a-HfO2 (6.7 OH/nm²), tetrakis(ethylmethylamido)hafnium adsorbed on a full inhibitor layer of trimethoxy(propyl)silane (bound by Si(nPr)(OMe)3 + H* → SiC5H13O2* + CH4O; 2.5 per nm²), 1.19 nm² supercell by transition-state theory on optB88-vdW//r2SCAN+rVV10 (remark: not checked against measurements; one patch of a glass that a learned potential made; with estimated vibrations) => log10(k_des/s⁻¹) for molecular desorption at 150 °C 9.2, log10(k_des/s⁻¹) for molecular desorption at 250 °C 11.3, log10(k_des/s⁻¹) for molecular desorption at 350 °C 12.8
wurtzite Al0.67Sc0.33N with silicon substituted on 6.25% of cation sites and a compensating cation-vacancy concentration of 2.08% of cation sites, 0 GPa, Al28Sc16Si3N48 quasirandom supercell, single configuration by r2SCAN+rVV10 => static dielectric constant perpendicular to c at fixed strain 9.72, static dielectric constant parallel to c at constant strain, ε∥^S 13.17
F/α-cristobalite SiO2(101) at a coverage of 4.9 nm⁻², etch step (*O)3SiF + Cl(g) → (*O)2SiClF + *O• (Cl• breaking the Si-O back bond, from the Si side), 1.63 nm² surface cell by transition-state theory on HSE06-D3(BJ)//r2SCAN+rVV10 (remark: this method missed its lab check on barriers; a lower path may exist; semilocal DFT tends to lower or remove radicals' barriers) => base-10 logarithm of the first-order rate constant in s⁻¹ for reaction of the adsorbed reactant at 25 °C -13.4
perovskite phase of LaYbO3, Pnma structure fully optimized at 0 GPa, pseudocubic axes chosen so that a ≤ b ≤ c by r2SCAN+rVV10 (remark: not checked against measurements) => ⟨B–X–B⟩ angle (B = octahedral cation, X = bridging anion) 142.2 °, maximum deviation of the cell angles from 90° 1.8 °
diamond cubic Si in Fd-3m, Cr on Si's site, neutral, 2 unpaired electrons by r2SCAN => interatomic separation r(Cr-Si) for the 4 Si atoms closest to Cr 2.41 Å, Cr–Si bond-stretching stiffness for each of the 4 Si atoms closest to Cr 7.2 eV/Å²
(0001) surface of β-Si3N4 with NH2 and NH coverages of 6.0 and 6.0 nm⁻², Hf atom (in Cl2H3HfN2; bonded to 2 N and 2 Cl, and to 4 N of the surface) of the adsorbed product of the step N-HfCl3* + N2H4 → N-HfCl2(NHNH2)* + HCl (earlier: HfCl4 binds at N-H and loses Cl as HCl), surface coverage 0.67 nm⁻² by r2SCAN+rVV10 (remark: the product may have lower forms) => min. Hf-N bond distance 2.14 Å, maximum bond distance r_max(Hf–N) 2.30 Å, min. Hf-Cl bond distance 2.52 Å, maximum bond distance r_max(Hf–Cl) 2.57 Å, smallest r(Hf–N) to a substrate atom 2.14 Å, length of the longest bond from hafnium to surface nitrogen 2.65 Å
amorphous In-Ga-Zn oxide (In:Ga:Zn = 2:1:2), O atom (neighbours In at 2.05 Å (which has 5 O), In at 2.08 Å (5 O), In at 2.15 Å (6 O)), defect-free, quenched sample 3 by HSE06 ΔSCF on r2SCAN geometries (remark: not checked against measurements; a learned potential made the glass) => ΔEB(O 1s) with respect to the pristine-film O average -0.30 eV
amorphous In-Ga-Zn oxide (In:Ga:Zn = 5:1:6), O atom (bonded to 4 In at 2.10 to 2.60 Å), defect-free, quenched sample 1 by HSE06 on r2SCAN geometries (remark: such values missed their lab check; a learned potential made the glass) => C_Q(¹⁷O) 3.74 MHz
Sc2O3 (amorphous), reaction Sc-O + H2O → Sc-OH + H-O of one molecule with one Sc-O bond, post-reaction structure, one 2.02 Å bond selected for a low transition state, 6 O on the attacked Sc, 3 Sc on the leaving O, angles to that bond at O of 98° and 123° by r2SCAN+rVV10 (remark: a learned potential made the glass; other bonds change too; the attacked bond doesn't fully break) => internuclear distance r between the attacked scandium and the leaving oxygen 2.22 Å, Sc···O separation of the attacked centre and the guest molecule's O 2.18 Å, separation of the migrating hydrogen from the molecule-derived oxygen 2.01 Å, leaving O–transferred H separation 0.99 Å
CHCCHC adsorbed on Ni(111) by rev-vdW-DF2 => sum of net atomic Bader charges over the adsorbate -0.92 e, adsorption-induced work function change at a coverage of one adsorbate per 0.85 nm² -0.57 eV, highest unscaled harmonic adsorbate frequency ω_max 3033 cm⁻¹
3C-silicon carbide, Pt(C), neutral charge state by HSE06 (remark: from a small supercell, whose images affect the defect strongly) => on-site force constant of Pt along the softest direction 20.2 eV/Å², on-site force constant of Pt along the intermediate principal axis 20.2 eV/Å², on-site IFC of Pt (stiffest axis) 26.4 eV/Å²
first saddle point along the Ge–Si bond-breaking path for GeHF2-SiH3 (SiGe cluster model) + H2O in the aqueous phase, 3 further explicit waters, in pure water, associative path; at this point: Ge-O forms and H transfer by ωB97M-V/SMD//B3LYP-D4 => Ge–Si(leaving group) Wiberg bond index 0.94, charge of the central Ge in Knizia's intrinsic atomic orbital scheme 1.11 e, leaving-silicon IAO charge 0.42 e, WBI of the forming Ge–O bond 0.35